HSE06 on r2SCAN geometries gives a Ga atom (bonded to 5 O; 3.94 Å from the defect) at an O vacancy holding one H (charge +1; as H on metal; the missing O was bonded to 1 Ga and 2 Zn; nearest metals Zn at 1.8 Å, Zn at 2.6 Å, Ga at 3.5 Å, Zn at 3.6 Å and Zn at 3.6 Å) in am-InGaZnO4 (remark: such values missed their lab check; a learned potential made the glass; includes a lasting rearrangement of the glass) a ⁷¹Ga QCC (C_Q) of 14.4 MHz.